At the r2SCAN on HSE06 geometries level, a pair made of an interstitial H atom and Si-site vanadium in 4H-silicon carbide (4H polytype, charge 0, spin 1, on the quasi-cubic site of Si, about Cs symmetry, nucleus: C with 3 Si at 1.84 Å and 1 V at 1.97 Å, 1.97 Å from the atom with the most spin, mean of 2 alike) shows a net spin on the atom (in its Voronoi cell) of -0.002 electrons. According to r2SCAN on HSE06 geometries, a Sc–S defect pair (ScAl–SN) in wurtzite aluminum nitride (P63mc) (charge 0, spin 1/2, about Cs symmetry, nucleus: Sc with 4 N at 2.05 to 2.46 Å and 1 S at 2.39 Å, part of the defect and with the most spin) has a net spin on the atom (in its Voronoi cell) of 0.510 electrons. At the HSE06 level, an interstitial Rh atom (Rh_i) in monoclinic hafnium oxide (charge 0, spin 1/2, about C1 symmetry, nucleus: Hf with 7 O at 2.04 to 2.35 Å, 2.9 Å from the atom with the most spin) (remark: this charge is never the stable one) shows a net spin on the atom (in its Voronoi cell) of -0.008 electrons and a net d spin on the atom (in its PAW sphere) of -0.007 electrons. According to PBEsol on HSE06 geometries, a F–C defect pair (FO–CO) in ordered Hf0.5Zr0.5O2 (Pc) (polar orthorhombic phase, Hf and Zr in alternate (001) planes, charge -2, spin 1/2, on the O site with 1 Hf and 2 Zr at a mean 2.11 Å and the O site with 2 Hf and 2 Zr at a mean 2.19 Å, about C1 symmetry, nucleus: Zr with 7 O at 2.08 to 2.22 Å, 3.31 Å from the atom with the most spin) has a net spin on the atom (in its Voronoi cell) of 0.145 electrons.